Calculated properties

formula; space group; method; absorption of a small sphere in water (400 to 700 nm) [μm²/μm³]; absorption of a small sphere in water (700 to 1350 nm) [μm²/μm³]
La2Ru2Al; Immm; r²SCAN; 11; 5.1
In4Mo; Im-3m, cubic; r²SCAN; 9.5; 3.0
AgAl2Ti; P4/mmm, tetragonal; r²SCAN; 14; 7.2
Ga5MgRh6; Immm, orthorhombic; r²SCAN; 15; 6.3
AgBa2Mg4Sn3; P-4m2, tetragonal; r²SCAN; 13; 6.1
AsP3Zr4; R-3m, rhombohedral; r²SCAN; 19; 7.2
SSe3Sn3; Cmcm, orthorhombic; r2SCAN+rVV10; 11; 8.6
GaMgPtRu; F-43m, cubic; r²SCAN; 19; 8.1